Calculated properties

Q: What does r2SCAN give for Ca2Pd6P3 in P-62m?
A: The density is 7.12 g/cc, the formation energy with respect to competing phases is 14 meV per atom, the cohesive energy is 4.40 eV atom⁻¹ and the density of states at the Fermi level is 0.24 per eV per atom.

Q: What does r2SCAN+rVV10 give for ZnBe2Te3 in Cc?
A: The density is 5.34 g/cc, the formation energy with respect to competing phases is 9 meV per atom and the cohesive energy is 3.30 eV atom⁻¹.

Q: What does r2SCAN+rVV10 give for Sr2ZnMoO6 in I4/m?
A: The density is 5.85 g/cc, the formation energy with respect to competing phases is -13 meV per atom and the cohesive energy is 5.52 eV atom⁻¹.

Task: estimate the r2SCAN+rVV10 result for MgCdBe2Se4 in I-42m.
Answer: density 4.50 g/cc, formation energy with respect to competing phases 80 meV per atom and cohesive energy 3.66 eV atom⁻¹

Task: estimate the r2SCAN+rVV10 result for NdCdAsO in P4/nmm.
Answer: density 7.28 g/cc and formation energy with respect to competing phases -54 meV per atom

Q: What does HSE06 give for Mg2BiN in R-3m?
A: The density is 6.44 g/cc and the formation energy with respect to competing phases is 16 meV per atom.

Task: estimate the r2SCAN result for ScTi3N4 in Pm-3m.
Answer: density 5.13 g/cc, formation energy with respect to competing phases 34 meV per atom, cohesive energy 6.62 eV atom⁻¹ and density of states at the Fermi level 0.39 per eV per atom

Task: estimate the r2SCAN result for Na2MgGeO4 in Pc.
Answer: density 3.22 g/cc, formation energy with respect to competing phases -6 meV per atom and cohesive energy 4.60 eV atom⁻¹

Task: estimate the r2SCAN+rVV10 result for wurtzite CdTe in P63mc.
Answer: density 5.75 g/cc, formation energy with respect to competing phases -289 meV per atom and cohesive energy 2.41 eV atom⁻¹
In the lab, it shows a density of 5.9 g/cm³ (wurtzite, 300 K). In the lab, CdTe (β, F-43m) shows a cohesive energy of 2.08 eV per atom (298 K).

Q: What does r2SCAN+rVV10 give for phosphorus pentaselenide in P21/c?
A: The density is 4.05 g/cc, the formation energy with respect to competing phases is 25 meV per atom and the cohesive energy is 2.97 eV atom⁻¹.

Q: What does r2SCAN+rVV10 give for Cs3Ag3P2 in R-3m?
A: The density is 5.30 g/cc, the formation energy with respect to competing phases is -41 meV per atom and the cohesive energy is 2.78 eV atom⁻¹.

Q: What does r2SCAN+rVV10 give for Na5Ge2 in R-3m?
A: The density is 2.69 g/cc, the formation energy with respect to competing phases is 22 meV per atom, the cohesive energy is 2.07 eV atom⁻¹ and the density of states at the Fermi level is 0.26 per eV per atom.

Q: What does r2SCAN give for Tm3Ni3Al in Cmcm?
A: The density is 9.30 g/cc, the formation energy with respect to competing phases is 16 meV per atom and the density of states at the Fermi level is 0.70 per eV per atom.

Task: estimate the r2SCAN result for La2NiZn in Amm2.
Answer: density 6.53 g/cc, formation energy with respect to competing phases 42 meV per atom, cohesive energy 3.76 eV atom⁻¹ and density of states at the Fermi level 0.88 per eV per atom

Task: estimate the r2SCAN+rVV10 result for β-germanium(IV) nitride in P63/m.
Answer: density 5.30 g/cc, formation energy with respect to competing phases -199 meV per atom and cohesive energy 4.71 eV atom⁻¹
Measurements on Ge3N4 (rhombohedral, R-3) find a density of 5.25 g/cm³ (pycnometry).

Task: estimate the r2SCAN result for Sc12Ni6Al in Im-3.
Answer: density 4.22 g/cc, formation energy with respect to competing phases 22 meV per atom, cohesive energy 4.55 eV atom⁻¹ and density of states at the Fermi level 0.94 per eV per atom

Task: estimate the r2SCAN+rVV10 result for Li4Ba3As4 in Immm.
Answer: density 4.66 g/cc, formation energy with respect to competing phases -7 meV per atom and cohesive energy 3.44 eV atom⁻¹

Task: estimate the revTPSS result for FeCo5Ga2 in P4/mmm.
Answer: density 9.15 g/cc and density of states at the Fermi level 0.66 per eV per atom

Task: estimate the r2SCAN result for Y8As3S4 in C2/m.
Answer: density 4.95 g/cc, formation energy with respect to competing phases 21 meV per atom, cohesive energy 5.50 eV atom⁻¹ and density of states at the Fermi level 0.36 per eV per atom

Task: estimate the r2SCAN result for Li2Pt in P6/mmm.
Answer: density 8.68 g/cc, formation energy with respect to competing phases -53 meV per atom, cohesive energy 3.50 eV atom⁻¹ and density of states at the Fermi level 0.22 per eV per atom

Q: What does r2SCAN give for zinc blende beryllium polonide?
A: The density is 7.16 g/cc, the formation energy with respect to competing phases is -115 meV per atom and the cohesive energy is 3.11 eV atom⁻¹.
As measured, it has a density of 7.3 g/cm³ (sphalerite).

Q: What does rev-vdW-DF2 give for rhombohedral antimony(III) telluride?
A: The density is 6.35 g/cc and the formation energy with respect to competing phases is -31 meV per atom.
When Sb2Te3 (R-3m) is measured, the density is 6.5 g/cm³ (rhombohedral).

Q: What does r2SCAN give for CaPr2Cu4P4 in P-3m1?
A: The density is 5.67 g/cc, the formation energy with respect to competing phases is 13 meV per atom and the density of states at the Fermi level is 0.08 per eV per atom.

Q: What does r2SCAN give for AgGaSnS4 in I-4?
A: The density is 4.15 g/cc, the formation energy with respect to competing phases is 26 meV per atom and the cohesive energy is 3.52 eV atom⁻¹.

Task: estimate the r2SCAN result for beta-lithium orthovanadate.
Answer: density 2.69 g/cc, formation energy with respect to competing phases -154 meV per atom and cohesive energy 5.15 eV atom⁻¹

Q: What does r2SCAN give for SnSb2Te4 in R-3m?
A: The density is 6.15 g/cc, the formation energy with respect to competing phases is 1 meV per atom and the cohesive energy is 2.66 eV atom⁻¹.
Experimentally, SnSb2Te4 (R-3m) has a density of 6.493 g/cm³ (trigonal, calculated from lattice parameters).

Task: estimate the r2SCAN+rVV10 result for BaSrZnP2 in Cmc21.
Answer: density 4.41 g/cc, formation energy with respect to competing phases -5 meV per atom and cohesive energy 3.71 eV atom⁻¹

Q: What does r2SCAN+rVV10 give for Ag4HgGe2S7 in Cc?
A: The density is 5.36 g/cc, the formation energy with respect to competing phases is 4 meV per atom and the cohesive energy is 3.36 eV atom⁻¹.
In the lab, it shows a density of 5.321 g/cm³ (monoclinic, calculated from X-ray cell).

Task: estimate the r2SCAN result for Gd2W2O9 in P21/c.
Answer: density 8.51 g/cc, formation energy with respect to competing phases 0 meV per atom and cohesive energy 6.79 eV atom⁻¹

Q: What does r2SCAN give for ZrSnSe4 in Imm2?
A: The density is 5.24 g/cc, the formation energy with respect to competing phases is 56 meV per atom and the cohesive energy is 4.12 eV atom⁻¹.

Task: estimate the r2SCAN+U result for CsMgVF6 in Imma.
Answer: density 3.85 g/cc and formation energy with respect to competing phases -24 meV per atom

Task: estimate the r2SCAN+rVV10 result for MgSbF5 in P-1.
Answer: density 4.14 g/cc and cohesive energy 4.31 eV atom⁻¹